Computed values

Task: estimate the LAK on r2SCAN geometries result for an O vacancy (charge +1; the missing O was bonded to 1 In and 3 Zn; nearest metals Zn at 2.0 Å, In at 2.1 Å, Zn at 2.2 Å, Zn at 2.5 Å and Zn at 3.4 Å) in InGaZnO₄ (amorphous) (remark: not checked against measurements; a learned potential made the glass; it may ionize in a larger cell; this form is never the stable one in HSE06).
Answer: standard deviation of the complete electron paramagnetic resonance line shape from hyperfine coupling to indium, gallium and hydrogen nuclei 292.1 mT, overall ESR hyperfine broadening from In, Ga and H nuclei (standard deviation σ, single dominant nucleus excluded) 19.6 mT and unpaired-spin participation ratio relative to the cell size (about 170 atoms) 0.057